Simulation summary

Formula & Symmetry & Functional & Result \\
\hline
Sr$_{8}$CoIrAu$_{2}$ & I4/mmm & PBEsol & bulk modulus B$_{0}$ 29 GPa \\
BeZnGeTe$_{4}$ & I$\bar{4}$ & r2SCAN & direction-averaged hole mass m$_{h}$ (harmonic mean) 0.229 m₀ \\